{"compound": "Ni3Au3Pd2", "space_group": "C222", "method": "r2SCAN meta-GGA", "mean nearest-neighbour (NN) distance of gold for a coordination number of 12 [angstrom]": 2.744}
{"compound": "Au6In", "space_group": "C2/m", "method": "r2SCAN meta-GGA", "mean nearest-neighbour (NN) distance of gold for a coordination number of 12 [angstrom]": 2.943}
{"compound": "NiAu2Ag", "space_group": "Cm", "method": "GGA-PBEsol", "mean nearest-neighbour (NN) distance of gold for a coordination number of 12 [angstrom]": 2.796, "mean nearest-neighbour (NN) distance of nickel for a coordination number of 12 [angstrom]": 2.776}
{"compound": "orthorhombic NiAu5Pd2", "space_group": "C222", "method": "r2SCAN meta-GGA", "mean nearest-neighbour (NN) distance of gold for a coordination number of 12 [angstrom]": 2.833}